r²SCAN ΔSCF run on cubic yttrium oxide in No. 206, V_O defect, charge 0, atom: Y with 5 O at 2.22 to 2.35 Å, 2.3 Å from the defect (remark: such values missed their lab check, which had only other elements) finished: Y 3d XPS chemical shift vs. the equivalent site in the defect-free crystal = -0.62 eV, Y 3d binding energy minus its site-averaged value in the defect-free lattice = -0.65 eV, initial-state Y 3d binding-energy shift with respect to the corresponding site in the pristine crystal = -0.06 eV, final-state term of the Y 3d CLS (referenced to the equivalent site in the defect-free bulk) = -0.56 eV